| compound | symmetry | case | theory | remark | result |
|---|---|---|---|---|---|
| ordered AlP0.4Sb0.6 | R3m, No. 160 | - | GAM | - | calculated smallest direct gap 0.345 eV |
| Cu2CdSiSeTe3 | Cm | -2% uniaxial strain along [100] | HISS | - | lowest optical-branch frequency at the BZ center (negative for an imaginary mode) 49.31 cm-1 |
| GeCu3 | P63/mmc | - | HSEsol | - | calculated VBM–CBM gap 0.00 eV |
| TaIr2Au | Immm, No. 71 | - | GAM | - | density of states within about 0.4 eV of the Fermi energy 0.670 states/eV per atom |
| digallium pentatelluride (Ga2Te5) | I4/m, No. 87 | - | PBEsol | doubtful | ε_∞ (isotropic average) 17.17; n_avg (long-wavelength limit, mean over directions) 4.144 |
| Zr3Ru6SnGe2 | Immm, No. 71 | - | PBEsol | - | density of states within about 0.4 eV of the Fermi energy 0.219 states/eV per atom; G_VRH 104.9 GPa; Young's modulus E in the Hill approximation 271.9 GPa; highest Γ-point phonon frequency of the simulation cell 253.7 cm-1; E_mix (ref. ZrRu2Sn and ZrRu2Ge, both Fm-3m) 10.68 meV per atom; Poisson's ratio from the Hill-averaged bulk and shear moduli 0.296 |
| CdB2PbO6 | R-3, No. 148 | - | HSE06 | - | lowest optical-branch frequency at the BZ center (negative for an imaginary mode) 117.2 cm-1 |
| Sr3Zn4 | Immm, No. 71 | - | PBEsol | - | density of states within about 0.2 eV of the Fermi energy 0.837 states/eV per atom; G_VRH 12.07 GPa; Young's modulus E in the Hill approximation 31.94 GPa; Poisson's ratio from the Hill-averaged bulk and shear moduli 0.323; aggregate compressional wave velocity V_P 3.193 km/s; shear sound speed (polycrystalline) 1.634 km/s |
| CsClF2 | C2/m, No. 12 | - | PET-MAD-S 1.6+D3(BJ) (machine-learned potential) | - | lowest optical-branch frequency at the BZ center (negative for an imaginary mode) 86.67 cm-1 |
| Zn5Ag | P4/mmm, No. 123 | - | r2SCAN | - | mean atomic volume 14.7 Å³/atom |
| potassium metagallate (KGaO2) | I-42d, No. 122 | - | PBEsol | without LO-TO splitting | highest optical phonon frequency at Γ 745 cm-1 |
| ordered Mg1.5Cd1.5Zn2Sn | I4/mmm, No. 139 | - | HSE06 | - | mean atomic volume 20.4 Å³/atom |